Computed values

crystal, space group, system, method, remark, result
phenacite-type germanium nitride, -, starting from the P63 structure, DFT-PBEsol, -, total energy with respect to the P63/m structure 0.00 meV atom⁻¹
Hf4Ru2BN, P-3m1, -, MACE-MPA-0 (machine-learned potential), -, E_form -0.67 eV per atom
In3AsSb2, Imm2, -, PET-OMAD-S (machine-learned potential), without LO-TO splitting, top zone-centre optical mode 208 cm⁻¹
ordered ReS0.5Se1.5, P-3m1, -, PBE+D3(BJ), -, D(E) averaged from about 0.4 eV below to about 0.4 eV above EF 0.688 states/eV per atom